Simulation summary

Compound, Case, Theory, Remark, Result
diffusion of the pair of substitutional Ru and a vacancy on Ti sites along the (011) twin boundary in C54 TiSi2, with a the shortest axis and c the longest, RPBE, not checked against measurements, E_segr vs the same defect in bulk TiSi2 (<0 = bound) -0.31 eV
wurtzite gallium(III) nitride, "complex of a magnesium-on-gallium substitution and a nitrogen vacancy, total magnetization (μB): 0 for q = +2, 1 for q = +1", HSE06, "one charge is never the lowest (negative U); from an extrapolated curve; such barriers missed their lab check, and real ones can be far lower", "classical activation energy for electron capture at charge +2, from the CC diagram 0.50 eV"